First-principles data

When a neutral S-on-Hf antisite (S_Hf) in a sheet of Hf₂TiS₆ (36-atom simulation cell) is calculated with r2SCAN+D3(BJ) (remark: doubtful), the valence band maximum below the vacuum level is 6.59 eV.
When a (001)-oriented surface of orthorhombic Sr₃SeTe₂ (space group Immm) (13.8 Å thick film) is calculated with DFT (PBEsol), the valence band maximum below the vacuum level is 4.31 eV.
We ran SCAN+rVV10 on a freestanding sheet of WMoS₄ and found that its valence band maximum below the vacuum level is 6.07 eV.
We ran HSE06 hybrid DFT on a (010)-oriented surface of orthorhombic NaC (space group Immm) (8.1 Å thick film) and found that its valence band maximum below the vacuum level is 6.00 eV.